formula  space group  system  method  result  measured
L10 MnAl  -  -  r2SCAN  net spin moment 0.0 Bohr magnetons per atom  -
InC3Te  P-6  -  rev-vdW-DF2  net spin moment 0.0 Bohr magnetons per atom  -
Ag3CuO2  R-3m  -  r²SCAN+U  ΔHf -0.3 eV per atom  -
Hg3MoO4  P2/c  -  r²SCAN, of the electrons alone, at long wavelengths  double refraction 0.969; refractive index (RI) 2.454  -
CsMoF4  P21/c  -  HSE06  computed bandgap energy 4.0 eV  -
PSe  P21/c  -  r²SCAN+rVV10  ΔHf -0.1 eV per atom  -
ThSc3Ru4  R-3m  -  r2SCAN  net spin moment 0.0 Bohr magnetons per atom  -
NiAs-type AlP  P63/mmc  -  r2SCAN  computed bandgap energy 0.0 eV  AlP (sphalerite, F-43m): band gap 2.5 eV (298 K)
CaAu2Si2  I4/mmm  -  r2SCAN  computed bandgap energy 0.0 eV  -
HfSi  F-43m  -  HSE06+D3  computed minimum direct energy gap 0.46 eV; bandgap calculated with spin–orbit coupling (SOC) 0.36 eV; volumetric mass density 6.36 g/cm3; E_compound − E_competing phases 1657 meV/atom  HfSi (FeB type, Pnma): density 10.27 g/cm³
Tl2GaTi(AsO4)3  Cc  -  r2SCAN  average volume per atom 15 Å3/atom  -
Cs2KScB2O6  P21  temperature: 300  Boltzmann equation in PET-MAD, on a structure that the potential relaxed and DFT didn't  average phonon thermal conductivity at 300 K from Boltzmann transport with an ML potential 0.61 W/(m K); maximum directional lattice thermal conductivity κ_lat at T = 300 K (BTE with MLIP force constants) 0.68 W/(m K); lowest directional lattice thermal conductivity at 300 K from the Boltzmann transport equation with a machine-learning interatomic potential 0.50 W/(m K); lattice thermal conductivity anisotropy ratio κ_max/κ_min at 300 K (BTE, machine-learned potential) 1.35; average lattice thermal conductivity without isotope scattering at 300 K from the Boltzmann transport equation with a machine-learned interatomic potential 0.61 W/(m K); average phonon linewidth-to-frequency ratio at 300 K from the Boltzmann transport equation with a machine-learned interatomic potential 5.71 %  -
CuZnAuSiTe4  I-4  -  HSE06+D3  ΔHf -0.2 eV per atom  -
CdTa2O6  Pnma  -  r2SCAN  modulus of rigidity 67 GPa; elastic modulus 172 GPa  -
ordered Rb1.5K0.5BaCu  P3m1  -  r2SCAN  ΔHf 0.0 eV per atom  -
HgAsP  Pna21  -  r²SCAN+rVV10  ΔHf 0.0 eV per atom  -
C15 Laves phase BaPd2  -  -  r2SCAN  width of the photon-energy interval showing hyperbolic behaviour 0.00 eV; C* value in CIELAB colour space 5; lightness L* 77; a* (+ red, − green) 0.00; b* color value (+ yellow, − blue) 5; minimum plasma energy over polarizations 2.00 eV  -
Ge4TeO11  P-1  (1-11) surface  r2SCAN  E_surf 0.8 J/m²  -
ordered CdGeTe1.5Se0.5  R3m  -  r2SCAN  electronic contribution to the dielectric constant from r2SCAN 15.87  -
CuMg3O4  I4/mcm  -  r²SCAN+U  net spin moment 0.0 Bohr magnetons per atom  -
Sc2Nb2InC3  P63/mmc  -  PBEsol  bulk modulus 154 GPa  -
La2BeO4  P21/c  (101) surface  r2SCAN  ionisation energy 5.2 eV  -
ZnAl4ON4  P63mc  -  r2SCAN  ΔHf -1.7 eV per atom  -
TaBeB  I-4m2  (116) surface  r2SCAN  work function φ 4.7 eV  -